{"compound": "IrPbNaH₆", "space_group": "F-43m, cubic", "system": "platinum substituting for iridium (PtIr), 1 in 4", "method": "HSE06", "remark": "doubtful: it includes the strain energy of another functional's geometry", "substitutional energy [eV]": 1.7}
{"compound": "TlBaSb", "space_group": "P6₃mc, hexagonal", "system": "(11-20) surface plane, 9.7 Å film", "method": "vdW-DF3-opt2", "E_vac − E_CBM [eV]": 2.9}